Calculated properties

We ran PBE on Au₃CuSn₂Sb₂ (P2/m) (superlattice period 1 + 1) and found that its mean density of states in a window of roughly ±0.4 eV centred on EF is 0.406 states/eV per atom.
When Hf2Co4SiGe (P4/mmm) (1 + 1 superlattice) is calculated with r2SCAN, the mean density of states in a window of roughly ±0.4 eV centred on EF is 0.678 states/eV per atom.
We ran PBE on CoCuP₄ (P-1) and found that its mean density of states in a window of roughly ±0.4 eV centred on EF is 0.221 states/eV per atom.
When HfZrTi₂Ge₄ (Pmm2) (superlattice period 1 + 1) is calculated with LDA, the mean density of states in a window of roughly ±0.4 eV centred on EF is 0.498 states/eV per atom.
We ran PBEsol on Mg₂Cu₄SnSi (P-3m1) (superlattice period 2 + 2) and found that its mean density of states in a window of roughly ±0.4 eV centred on EF is 0.236 states/eV per atom.
When C15 HfFe₂ (Fd-3m) is calculated with LDA, the mean density of states in a window of roughly ±0.4 eV centred on EF is 0.889 states/eV per atom, the spin polarization near the Fermi level is -8.96 % and the maximum local spin moment is 1.774 Bohr magnetons.
We ran LDA on NbMoSe₂S₂ (P3m1) (superlattice period 4 + 4) (remark: doubtful) and found that its mean density of states in a window of roughly ±0.4 eV centred on EF is 0.401 states/eV per atom.
When SrCaFe₂O₄ (P4/mmm) (superlattice period 1 + 1) is calculated with PBEsol, the mean density of states in a window of roughly ±0.4 eV centred on EF is 0.448 states/eV per atom, the spin polarization near the Fermi level is -57.40 % and the maximum local spin moment is 2.677 Bohr magnetons.
When Pt₂SSeTe₂ (P3m1) is calculated with LDA, the mean density of states in a window of roughly ±0.4 eV centred on EF is 0.323 states/eV per atom.
We ran LDA on CoNiSi₄ (R-3m) and found that its mean density of states in a window of roughly ±0.4 eV centred on EF is 0.179 states/eV per atom.
When hcp palladium (P6₃/mmc) is calculated with PBEsol (remark: doubtful), the mean density of states in a window of roughly ±0.4 eV centred on EF is 1.737 states/eV per atom.
When Eu2STe (P4/mmm) is calculated with LDA (VWN), the mean density of states in a window of roughly ±0.4 eV centred on EF is 0.889 states/eV per atom, the spin polarization near the Fermi level is 79.94 % and the maximum local spin moment is 6.772 Bohr magnetons.
We ran LDA on PdPtGeSi (Pm) (superlattice period 2 + 2) and found that its mean density of states in a window of roughly ±0.4 eV centred on EF is 0.271 states/eV per atom.
When HfZrSeTe₃ (P3m1) (superlattice period 1 + 1) is calculated with PBE+D3(BJ), the mean density of states in a window of roughly ±0.4 eV centred on EF is 0.298 states/eV per atom.
We ran PBEsol on FeMnPdNi (Pmmm) and found that its mean density of states in a window of roughly ±0.4 eV centred on EF is 1.150 states/eV per atom, its spin polarization near the Fermi level is -19.62 % and its maximum local spin moment is 3.256 Bohr magnetons.
We ran PBE on Ni4GeSi3 (Pm) and found that its mean density of states in a window of roughly ±0.4 eV centred on EF is 0.304 states/eV per atom.